r2SCAN+U gives FeAlF₅ (C2/c) a maximum local magnetic moment of 3.42 μ_B, a magnetisation μ0M of 0.00 T and an energy of the lowest non-ferromagnetic order relative to the ferromagnetic state of -1 meV per magnetic atom.

r2SCAN+U gives Cr₂OsO₆ (P4₂/mnm) a maximum local magnetic moment of 2.30 μ_B, a magnetisation μ0M of 0.00 T and an energy of the lowest non-ferromagnetic order relative to the ferromagnetic state of -32.7 meV per magnetic atom.

r2SCAN+U gives BeMnSiO4 (I-4) a maximum local magnetic moment of 4.19 μ_B, a magnetisation μ0M of 0.00 T and an energy of the lowest non-ferromagnetic order relative to the ferromagnetic state of -6 meV per magnetic atom.

DFT (r2SCAN) gives Ca₃Ir₂ (P4₁32) a maximum local magnetic moment of 0.45 μ_B, a magnetisation μ0M of 0.09 T, an absolute DOS spin polarization at EF of 35 % and an energy of the lowest non-ferromagnetic order relative to the ferromagnetic state of 6 meV per magnetic atom.

r2SCAN+U predicts that AlCr₃O₆ (R3) has a maximum local magnetic moment of 2.45 μ_B, a magnetisation μ0M of 0.37 T and an energy of the lowest non-ferromagnetic order relative to the ferromagnetic state of -45 meV per magnetic atom.

DFT-PBE gives YURh₆B₂ (Fm-3m) a maximum local magnetic moment of 1.51 μ_B, a magnetisation μ0M of 0.10 T, an absolute DOS spin polarization at EF of 83 % and an energy of the lowest non-ferromagnetic order relative to the ferromagnetic state of 73 meV per magnetic atom.

r2SCAN+U predicts that Na₅Fe₄(O₂)(PO₄)₅ (C2) has a maximum local magnetic moment of 3.94 μ_B, a magnetisation μ0M of 0.00 T and an energy of the lowest non-ferromagnetic order relative to the ferromagnetic state of -31 meV per magnetic atom.

r2SCAN+rVV10 predicts that Na₄CuO₄ (I4/m) (remark: the magnetic order is undecided) has a maximum local magnetic moment of 0.23 μ_B, a magnetisation μ0M of 0.10 T and an energy of the lowest non-ferromagnetic order relative to the ferromagnetic state of 0.8 meV per magnetic atom.